Computed values

platinum cluster containing 6 atoms, supported on aluminum(111), most stable of the structures adsorbed flat by r2SCAN+rVV10 => shortest Pt-Pt distance within the cluster 2.75 Å, shortest distance to a surface Al atom 2.38 Å, net Hirshfeld spin moment on the cluster 0.0 μB, adhesion energy against the free cluster frozen in this shape (positive if bound) 22.46 eV
a 3-atom Pt cluster on bare AlN(10-10), lowest heaped or upright form by r2SCAN+rVV10 => shortest Pt-Pt distance within the cluster 2.42 Å, shortest distance to a surface N atom 2.07 Å, net Bader charge on the cluster -0.85 e, net Hirshfeld spin moment on the cluster 1.7 μB, adhesion energy against the free cluster frozen in this shape (positive if bound) 7.30 eV